First-principles data

Zr3C2Sn (P63/mmc, #194), neutral Zr vacancy (3-fold site), 36-atom cell, μi = μi(pure element) by r²SCAN+SOC (remark: doubtful: it includes the strain energy of another functional's geometry) => formation energy E_f 4.95 eV
Na2MnSiSe4 (P-4, #81), neutral Na vacancy (site 1 of 3), 32-atom cell, μi = μi(pure element) by PBEsol => formation energy E_f 1.99 eV